Calculated properties

Formula & Space group & System & Method & Remark & Result \\
\hline
orthorhombic HfTi2Sb & Cmcm & (0 0 1) surface plane, 5.9 Å film & r2SCAN+SOC & - & work function 3.92 eV \\
Cu3AlTe4 & I-42m & - & HISS & - & density of states within about 0.4 eV of the Fermi energy 0.486 states/eV per atom \\
L12 NbRu3 & - & Al_{Ru} defect, 1 in 24 & r2SCAN+D3(BJ) & - & density of states within about 0.4 eV of the Fermi energy 0.985 states/eV per atom \\
4H hexagonal perovskite BaCrO3 & - & - & r2SCAN & not the ground state & density of states within about 0.4 eV of the Fermi energy 0.422 states/eV per atom; spin polarization P close to the Fermi level 100 %; maximum local spin moment 1.865 μ_B \\